Simulation summary

Formula, Symmetry, Case, Method, Remark, Result, experiment
Cd3Hg2ZnTe6, P3m1, -, DFT (LDA), -, calculated energy of the lowest unoccupied state relative to the highest occupied state 0.000 eV, -
Cd2SSe, P4/mmm, "(110) surface, 8.3 Å film", DFT-PBEsol, -, density of electronic states g(E) within roughly 0.2 eV on either side of the Fermi level 0.139 states/eV per atom, -
(11-20)-oriented ordered Mg0.4Zn0.6S surface, #160, t_film = 3.9 Å, DFT-PBEsol, -, E_vac − E_VBM 6.4 eV, -
BiAsSb2S2Te4, #8, -, SevenNet-l3i5+D3(BJ) (machine-learned potential), -, E_form -0.2 eV/atom, -
BaSrZrMnO6, #47, -, PW91, not the ground state, density of electronic states g(E) within roughly 0.4 eV on either side of the Fermi level 0.111 states/eV per atom; spin polarization around the Fermi energy 70.98 %; highest spin magnetic moment among all atomic sites 2.796 μB, -
HfO2, P42/nmc, "(101) surface, 11.9 Å film", DFT-r2SCAN, -, E_vac − E_VBM 7.0 eV, -
(100)-oriented SrCu2O3 surface, #59, t_film = 5.9 Å, SevenNet-l3i5 (machine-learned potential), -, surface energy σ 0.8 J m-2, -
FeCo2Ni, P4/mmm, -, PET-OMat-S (machine-learned potential), -, E_form 0.0 eV/atom, -
(001)-oriented FeSi-type ruthenium monosilicide surface, -, t_film = 7.1 Å, DFT-PBE, -, average nearest-neighbor distance 2.428 angstrom; geometric slab thickness excluding atomic radii 5.476 angstrom; shortest interatomic distance d_min 2.417 angstrom, -
(11-20)-oriented Bh CoPt surface, -, t_film = 9.4 Å, DFT-PBEsol, -, surface energy σ 2.4 J m-2, -
WMoS3Se, #156, "point defect I_Se, 1 out of 4", DFT-PBE, doubtful: it includes the strain energy of another functional's geometry, substitution energy 1.9 eV, -
Ti2WAl9, #123, "point defect V_Al^{0} (site 4 of 4), periodic cell with 24 atoms", DFT-r2SCAN, -, density of electronic states g(E) within roughly 0.4 eV on either side of the Fermi level 0.551 states/eV per atom, -
(10-10)-oriented InSn surface, #194, t_film = 12.0 Å, revPBE, doubtful: it includes the strain energy of another functional's geometry, surface energy σ 0.2 J m-2, -
(100)-oriented anatase titanium(IV) oxide surface, -, t_film = 3.8 Å, DFT-PBEsol, doubtful: it includes the strain energy of another functional's geometry, surface energy σ 0.6 J m-2, "TiO2 (anatase, I41/amd): mean surface energy 0.7 J/m²"
Na2CuAgCo4O8, #2, -, DFT-r2SCAN, doubtful, electron effective mass 0.99 m₀, -
ordered Sc0.5In0.5N, #12, -, DFT-PBEsol, doubtful, direction-averaged hole mass m_h (harmonic mean) 0.595 m₀, -